Computed values

Formula	Space group	Case	Method	Remark	Result
MgCd2ZnSe4	I-4	Mg_Zn, at the chemical potential limit most favorable to the defect	r2SCAN+rVV10 with HSE06 band edges	-	formation energy with Fermi level at valence band top (charge +2) 0.95 eV; formation energy with Fermi level at valence band top (charge 0) 0.00 eV
α-PbO2-type magnesium fluoride	-	S_F, at the chemical potential limit most favorable to the defect	r2SCAN with HSE06 band edges	further charges may be stable	formation energy with Fermi level at valence band top (charge +3) -5.31 eV; formation energy with Fermi level at valence band top (charge +2) -2.73 eV; formation energy with Fermi level at valence band top (charge +1) -0.51 eV; formation energy with Fermi level at valence band top (charge 0) 3.13 eV; formation energy with Fermi level at valence band top (charge -1) 8.87 eV
HfRhGa	P-62m	(10-10) surface plane, top layer a half layer of HfRhGa, then Ga	r2SCAN	-	outer atoms move out from slab middle (Rh) -0.23 Å; outer atoms move out from slab middle (Ga) 0.20 Å; outer atoms move out from slab middle (Hf) -0.36 Å
Mg3NiO4	Pm-3m	(310) surface plane, top layer NiO (out of MgNiO2), then a half layer of Mg2O2 and MgNiO2, from the bulk band edges	HSE06	-	ionization energy 6.19 eV
AsP	R3m	-	r2SCAN+rVV10	-	energy of formation 0.07 eV/atom
gallium nitride	-	interstitial Ni (Ni_i) diffusion, q=0	r2SCAN	this method missed its lab check	migration barrier (within the (0 0 1) plane) 0.91 eV
CrPd5As	P4/mmm	(001) surface plane, top layer a half layer of As, then 2 Pd	r2SCAN	-	moment within spheres of topmost atoms (Cr) 3.43 μB
ruthenium	P6_3/mmc	Ru vacancy migration, path: the easiest	r2SCAN on a learned potential's paths	-	migration barrier 1.79 eV